Crystal; Case; Theory; Remark; Bader charge on the reacting O atom in the transition state [e]; Bader charge on the reacting Si atom in the transition state [e]; Bader charge on the reacting N atom in the transition state [e]; Bader charge on the reacting H atom in the transition state [e]
methylated amorphous SiO2 with 2.8 Si-CH3/nm² and 1.4 OH/nm² (model of SiOCH); reaction imidazole → N2C3H3* + H* (by N-H scission, opening one of the surface's Si-O bonds), surface cell area 1.45 nm²; r2SCAN+rVV10; "one patch of a glass that a learned potential made; the slab may have a lower form"; -1.57; 3.31; -1.40; 0.62